DFT results

clean p(2×2)-reconstructed Si(100) surface with asymmetric dimers, band of the scissor of CH2 bonded to C and N (mixed with the antisymmetric deformation of CH3 bonded to C; antisymmetric deformation of CH3 bonded to N; 2 modes per cell) at the reacting site after the step Hf(NEtMe)4 → Hf(NEtMe)3* + NEtMe*, cell area 1.2 nm² by rev-vdW-DF2 (remark: the product may have lower forms) => intensity-weighted centroid of the harmonic frequencies 1411 cm-1
β-Si3N4(0001) with 6.0 NH2 and 6.0 NH per nm², band of the N-H stretch of weakly hydrogen-bonded NH2 bonded to Si (one mode per cell) at the reacting site after the step N-HfCl3* + NH3 → N-HfCl2(NH2)* + HCl (earlier: HfCl4 binds at N-H and loses Cl as HCl), 1.5 nm² cell by DFT-PBEsol (remark: such values missed their lab check in r2SCAN+rVV10; the product may have lower forms) => harm. freq. 3156 cm-1
sinoite (disilicon dinitride oxide), defect pair of a vacant oxygen site and hydrogen at an interstitial site, charge -2, C1 symmetry, local vibrational mode: the only one, mainly a stretch of Si-H by PBEsol at r²SCAN's lattice => harm. freq. 1723 cm-1
gaseous SnHCl2⁺, singlet, cation of: dichlorohydridotin by ωB97X-D3(BJ) => harmonic wave number ν̃ of vibration 1 of 6 in order of increasing energy 118 cm-1, harmonic wave number ν̃ of vibration 2 of 6 in order of increasing energy 406 cm-1, harmonic wave number ν̃ of vibration 3 of 6 in order of increasing energy 446 cm-1, harmonic wave number ν̃ of vibration 4 of 6 in order of increasing energy 468 cm-1, harmonic wave number ν̃ of vibration 5 of 6 in order of increasing energy 534 cm-1, harmonic wave number ν̃ of vibration 6 of 6 in order of increasing energy 2075 cm-1
α-cristobalite SiO2(101) slab bearing 4.9 single silanols (≡Si-OH) per square nanometer of surface, band of the N-C stretch of CH2 bonded to C and N (mixed with the N-C stretch of CH3 bonded to N; skeletal bend at Hf bonded to three N and two O; the higher in wavenumber of 2 such; one mode per cell) at the reacting site after the step O-H* + Hf(NEtMe)4 → O-Hf(NEtMe)3* + HNEtMe, cell area 1.6 nm² by r²SCAN+rVV10 (remark: such values missed their lab check in r2SCAN+rVV10; the product may have lower forms) => harm. freq. 1172 cm-1
OH-covered monoclinic HfO2(-111) (2.3 terminal OH nm⁻², 2.3 bridging OH nm⁻²), band of the O-H stretch of hydrogen-bonded OH bonded to two Hf (2 modes per cell) at the reacting site before the step O-H* + MoO2Cl2 → O-MoO2Cl* + HCl, cell area 1.3 nm² by DFT-PBEsol (remark: such values missed their lab check in r2SCAN+rVV10) => intensity-weighted centroid of the harmonic frequencies 2684 cm-1
bare AlN(10-10), band of the rock of CH3 bonded to N (the 3rd highest in wavenumber of 4 such; one mode per cell) at the reacting site after the step SiMe3(NMe2) → SiMe3* + NMe2*, cell area 0.9 nm² by r²SCAN+rVV10 (remark: the product may have lower forms) => harm. freq. 1099 cm-1, harmonic frequency with H replaced by D 842 cm-1
c-indium oxide, defect pair of oxygen-site nitrogen and a vacant indium site, charge +2, C1 symmetry, local vibrational mode: the highest of 3 found about its light atoms by RPBE at r²SCAN's lattice (remark: its lab check passed, but had no case like this; the defect has a further local mode, which wasn't calculated) => harm. freq. 1276 cm-1
clean AlAs(110), band of the skeletal bend at C bonded to As and three C (mixed with the C-C stretch of CH3 bonded to C; rock of CH3 bonded to C; the highest in wavenumber of 3 such; 2 modes per cell) at the reacting site after the step AsH2C(CH3)3(g) → AsHC(CH3)3* + H* (at two bonded surface atoms (bare Al and bare As)), 1.4 nm² cell by DFT-PBEsol (remark: the product may have lower forms) => intensity-weighted centroid of the harmonic frequencies 1200 cm-1
hexagonal gallium nitride, defect pair of gallium-site aluminum and a native nitrogen interstitial, charge -1, C1 symmetry, local vibrational mode: the 8th highest of 8, in a phonon gap by DFT-r2SCAN (remark: its lab check passed, but had no case like this) => harm. freq. 383 cm-1, harmonic LVM frequency (defect nitrogen as ¹⁵N instead of ¹⁴N) 382 cm-1
HZO (HfZrO4) (space group #7), defect pair of hafnium-site silicon and a native oxygen interstitial, polar orthorhombic phase, Hf and Zr in alternate (001) planes, charge 0, C1 symmetry, local vibrational mode: the only one, mainly a stretch of O-O by PBEsol at r²SCAN's lattice (remark: its lab check passed, but had no case like this; the structure may be metastable in r2SCAN) => harm. freq. 993 cm-1
H–Ge(100)(2×1) with one Ge–H bond per dimer atom, band of the antisymmetric C-H stretch of CH2 bonded to C and N (2 modes per cell) at the reacting site after the step Ge-H* + Hf(NEtMe)4 → Ge-Hf(NEtMe)3* + HNEtMe, cell area 1.3 nm² by DFT-PBEsol (remark: the product may have lower forms) => intensity-weighted centroid of the harmonic frequencies 2876 cm-1
wurtzite zinc oxide (space group #186), defect pair of zinc-site aluminum and oxygen-site nitrogen, charge 0, Cs symmetry, local vibrational mode: the 2nd highest of 9 by DFT-r2SCAN (remark: its lab check passed, but had no case like this) => harm. freq. 658 cm-1
alpha-alumina (space group #167), carbon at an interstitial site, charge 0, C1 symmetry, local vibrational mode: the highest of 2, mainly a stretch of O-C by PBEsol at r²SCAN's lattice (remark: its lab check passed, but had no case like this) => harm. freq. 1350 cm-1
4H-silicon carbide, defect pair of carbon-site phosphorus and hydrogen at an interstitial site, 4H polytype, charge 0, Cs symmetry, local vibrational mode: the 3rd highest of 3 by HSE06 at r²SCAN's lattice => harm. freq. 1337 cm-1
gaseous SbF3⁺, doublet, cation of: antimony trifluoride by ωB97X-D3(BJ) => harmonic wave number ν̃ of vibration 1 of 6 in order of increasing energy 171 cm-1, harmonic wave number ν̃ of vibration 2 of 6 in order of increasing energy 176 cm-1, harmonic wave number ν̃ of vibration 3 of 6 in order of increasing energy 203 cm-1, harmonic wave number ν̃ of vibration 4 of 6 in order of increasing energy 705 cm-1, harmonic wave number ν̃ of vibration 5 of 6 in order of increasing energy 724 cm-1, harmonic wave number ν̃ of vibration 6 of 6 in order of increasing energy 725 cm-1
gaseous BFBr, name: bromofluoroboron by ωB97X-D3(BJ) => harmonic wave number ν̃ of vibration 1 of 3 in order of increasing energy 320 cm-1, harmonic wave number ν̃ of vibration 2 of 3 in order of increasing energy 687 cm-1, harmonic wave number ν̃ of vibration 3 of 3 in order of increasing energy 1337 cm-1
monoclinic ZrO2 (space group P21/c), Y on Zr's site next to interstitial H, charge 0, C1 symmetry, local vibrational mode: the 2nd highest of 2, a bend or wag of H across its bond to O by PBEsol at r²SCAN's lattice => harm. freq. 859 cm-1